Computed values

Calculations on perovskite CaTiO3 with 7 Sn for Ti in 8 formula units (one quasi-random cell, stress-free, space group P-1, pseudocubic axes a ≤ b ≤ c) with DFT (LDA) (remark: the same calculation in PBEsol on the r2SCAN+rVV10 structure missed its lab check) yield an ε∞,aa of 4.43, a high-frequency relative permittivity ε∞ in the b direction of 4.49 and a clamped-ion dielectric constant in the c direction of 4.47.